Formula & Symmetry & System & Functional & Remark & Result \\
\hline
IrNi5Zn6 & Cmmm & - & r2SCAN & - & density of electronic states g(E) within roughly 0.4 eV on either side of the Fermi level 0.373 states/eV per atom \\
orthorhombic HfMoO8V2 & Cmm2, #35 & - & v2-sregTM & - & density of electronic states g(E) within roughly 0.4 eV on either side of the Fermi level 0.388 states/eV per atom; spin polarisation of the electronic states near the Fermi level 45.61 %; largest local spin magnetic moment μ_spin 1.244 μ_B \\
monoclinic Al4Cu2Ir2Ru & C2, #5 & Au_Ru center, 1 in 4 & PBEsol & - & density of electronic states g(E) within roughly 0.4 eV on either side of the Fermi level 0.579 states/eV per atom \\
hexagonal Ag4Zn3 & P6/mmm, #191 & Au_Ag center (14-fold site), 25% Au & HSE06 & doubtful: the cells may differ in a second way, such as a distortion that only some of them made, so their differences needn't come from the stated change & density of electronic states g(E) within roughly 0.4 eV on either side of the Fermi level 0.281 states/eV per atom \\
ScHf2Co4Si4 & C2/m & Ti substituting for Hf, 1 in 6 & HSE06 & - & density of electronic states g(E) within roughly 0.4 eV on either side of the Fermi level 0.384 states/eV per atom \\
Mn3Fe2Si3 & P63/mcm & Bi substituting for Si, 16.7% Bi & HSE06 & - & density of electronic states g(E) within roughly 0.4 eV on either side of the Fermi level 0.307 states/eV per atom; spin polarisation of the electronic states near the Fermi level -8.07 %; cell spin magnetic moment 31.51 μ_B; largest local spin magnetic moment μ_spin 4.029 μ_B \\
D022 niobium trialuminide & - & Ni_Nb center, 1 in 9 & PBEsol & - & density of electronic states g(E) within roughly 0.4 eV on either side of the Fermi level 0.207 states/eV per atom \\
monoclinic AlAs3Ga7N5 & Cm, #8 & neutral V_As center (site 3 of 3), 32-atom cell & PBEsol & doubtful: it relaxed to a cell whose proportions differ from the given one's by over 8% & density of electronic states g(E) within roughly 0.4 eV on either side of the Fermi level 0.136 states/eV per atom \\
trigonal diplatinum silicide (Pt2Si) & P31m, #157 & Zn_Pt center (4-fold site), 1 in 18 & HSE12s & - & density of electronic states g(E) within roughly 0.4 eV on either side of the Fermi level 0.102 states/eV per atom \\
HfWSi2C4 & P3m1 & Ga substituting for Si (site 1 of 2), 1 in 8 & PBEsol & - & density of electronic states g(E) within roughly 0.4 eV on either side of the Fermi level 0.344 states/eV per atom \\
monoclinic Cu8Mg3Y & Cm, #8 & neutral V_Cu center (site 4 of 4), 36-atom cell & r2SCAN & - & density of electronic states g(E) within roughly 0.4 eV on either side of the Fermi level 0.441 states/eV per atom \\
CuSn2Sb3 & Cc & In substituting for Sn (site 2 of 2), 1 in 12 & PBEsol & - & density of electronic states g(E) within roughly 0.4 eV on either side of the Fermi level 0.193 states/eV per atom \\
Ba2ScZrO6 & Fm-3m & S substituting for O, 1 in 18 & HSE06 & - & density of electronic states g(E) within roughly 0.4 eV on either side of the Fermi level 0.463 states/eV per atom \\
Os2B3 & P63/mmc & - & r2SCAN & - & density of electronic states g(E) within roughly 0.4 eV on either side of the Fermi level 0.167 states/eV per atom \\
BaPtZn & P63/mmc & neutral Zn-on-Pt antisite, 36-atom cell & r2SCAN & - & density of electronic states g(E) within roughly 0.4 eV on either side of the Fermi level 0.461 states/eV per atom \\
L12 Co3Ta & - & Be_Co center, 1 in 24 & r2SCAN+rVV10 & - & density of electronic states g(E) within roughly 0.4 eV on either side of the Fermi level 0.767 states/eV per atom \\